## monoclinic C₄H₂Cl₂N₄O₃ (No. 14)
r2SCAN+rVV10 results
effective electron mass at 9° to the ab-plane normal: 14 m_e

## C16H14CaN2O4 (C2/c)
r2SCAN+rVV10 results
conduction-band effective mass 2° off the bc-plane normal: 4.2 m_e
effective mass mn* for electrons 2° away from the c axis: 9.9 m_e

## monoclinic Cs₃CePm₂S₆ (No. 12)
r2SCAN+rVV10 results
effective mass of electrons along the crystallographic b axis: 0.53 m_e
effective mass of electrons along the crystallographic a axis: 0.53 m_e
conduction-band effective mass normal to the (001) plane: 0.62 m_e

## pavonite (AgBi₃S₅)
r2SCAN results
effective mass of electrons along the crystallographic b axis: 0.15 m_e
effective electron mass along a*: 0.67 m_e
electron effective mass along [001]: 1.5 m_e

## monoclinic C₁₃H₉AgN₄O₃ (No. 9)
r2SCAN+rVV10 results
effective mass of electrons along the crystallographic b axis: 0.64 m_e
electron effective mass along [001]: 2.0 m_e
effective electron mass along a*: 17 m_e

## monoclinic TlBi(CO₃)₂ (No. 15)
r2SCAN results
conduction-band effective mass 3° off the bc-plane normal: 0.78 m_e
effective mass of electrons along the crystallographic b axis: 0.84 m_e
effective mass mn* for electrons 3° away from the c axis: 1.2 m_e

## monoclinic Na₂S₄O₆·2H₂O (No. 5)
r2SCAN results
electron effective mass along [001]: 0.49 m_e

## tetragonal ZnIn₂SnP₄ (No. 121)
r2SCAN results
electron mass m* in the basal (ab) plane: 0.096 m_e
electron effective mass along [001]: 0.11 m_e

## HgPSeS2 (P-1)
r2SCAN+rVV10 results
conduction-band effective mass 20° off the bc-plane normal: 0.30 m_e
effective electron mass at 19° to the b* axis: 0.47 m_e
effective mass mn* for electrons 16° away from the c axis: 1.2 m_e

## monoclinic CsMn₃O₆ (No. 12)
r2SCAN+U results
effective mass of electrons along the crystallographic a axis: 2.0 m_e
effective mass of electrons along the crystallographic b axis: 3.1 m_e

## monoclinic PbMg(SO₄)₂ (No. 12)
r2SCAN results
effective mass of electrons along the crystallographic b axis: 1.2 m_e
electron effective mass along an axis tilted 7 degrees from [10−1]: 1.4 m_e
conduction-band effective mass along the [101] axis: 1.8 m_e

## monoclinic RbAgRe₂O₈ (No. 12)
r2SCAN results
effective mass of electrons along the crystallographic b axis: 2.4 m_e
conduction-band effective mass at 16° from the a axis: 3.7 m_e
effective electron mass at 16° to the ab-plane normal: 6.1 m_e

## rhombohedral Na₂CaPbBr₆ (No. 146)
r2SCAN+rVV10 results
electron mass m* in the basal (ab) plane: 1.1 m_e
electron effective mass along [001]: 3.6 m_e

## rhombohedral Pm₆TeO₁₂ (No. 148)
r2SCAN results
electron mass m* in the basal (ab) plane: 0.77 m_e
electron effective mass along [001]: 1.1 m_e

## monoclinic BaYbCo₄O₇ (No. 9)
r2SCAN+U results
effective mass of electrons along the crystallographic b axis: 14 m_e
effective mass of electrons along the crystallographic a axis: 36 m_e

## tetragonal BaCu₂F₈ (No. 82)
r2SCAN results
electron mass m* in the basal (ab) plane: 15 m_e

## tetragonal La₂OsO₅ (No. 87)
r2SCAN results
electron mass m* in the basal (ab) plane: 21 m_e
electron effective mass along [001]: 0.36 m_e

## orthorhombic PdIn₁₀S₁₀ (No. 55)
r2SCAN+rVV10 results
electron effective mass along [001]: 0.082 m_e
effective mass of electrons along the crystallographic b axis: 0.28 m_e
effective mass of electrons along the crystallographic a axis: 0.41 m_e

## orthorhombic Li₂MnGeSe₄ (No. 31)
r2SCAN results
effective mass of electrons along the crystallographic a axis: 0.63 m_e
electron effective mass along [001]: 0.99 m_e
effective mass of electrons along the crystallographic b axis: 5.2 m_e

## tetragonal Pd₂MoO₆ (No. 136)
r2SCAN results
electron mass m* in the basal (ab) plane: 0.84 m_e
electron effective mass along [001]: 0.42 m_e

## triclinic Li₂Sr₆Cr₂ON₈ (No. 2)
r2SCAN results
electron effective mass along an axis tilted 18 degrees from [101]: 1.5 m_e
effective electron mass at 4° to the b* axis: 1.9 m_e
electron effective mass along an axis tilted 6 degrees from [10−1]: 3.1 m_e

## Dion–Jacobson RbNdTa₂O₇ (No. 123)
r2SCAN results
electron mass m* in the basal (ab) plane: 0.34 m_e

## orthorhombic TlGeS₂ (No. 62)
r2SCAN+rVV10 results
effective mass of electrons along the crystallographic b axis: 0.35 m_e
effective mass of electrons along the crystallographic a axis: 0.38 m_e
electron effective mass along [001]: 2.9 m_e

## triclinic Ba₂Mn(AsO₄)₂ (No. 2)
r2SCAN+U results
electron effective mass along an axis tilted 10 degrees from [110]: 0.41 m_e
electron effective mass along an axis tilted 3 degrees from [1−10]: 0.52 m_e
effective electron mass at 9° to the ab-plane normal: 0.54 m_e